formula, symmetry, theory, formation energy [eV per atom], experiment
NpSn3, Pm-3m, r2SCAN meta-GGA, -0.34, -
tetragonal Sr₃Ga₂O₅I₂, I4/mmm, r2SCAN+rVV10, -2.45, -
tetragonal Sc₃Mg₂Hf₂Al₁₃, P4/mmm, r2SCAN meta-GGA, -0.41, -
tetragonal PrNiGe, P4/nmm, r2SCAN meta-GGA, -0.70, -
CaEu2Pt2, P-3m1, DFT (PBE), -0.70, -
hexagonal LaThCu₄, P6/mmm, r2SCAN meta-GGA, -0.19, -
hexagonal BaNiAs, P6₃/mmc, DFT (PBEsol), -0.73, -
InI, Fm-3m, r2SCAN meta-GGA, -0.51, "InI (Cmcm): formation enthalpy = -116 kJ/mol, or -0.601 eV/atom (298 K)"
CsNbO3, P-1, r2SCAN+rVV10, -2.76, -
tetragonal Sc₃Zr, I4/mmm, DFT (PBE), 0.03, -
VCoNi2, I4/mmm, r2SCAN meta-GGA, -0.14, -
monoclinic PbSnGe₂S₄, Pm, rev-vdW-DF2, -0.42, -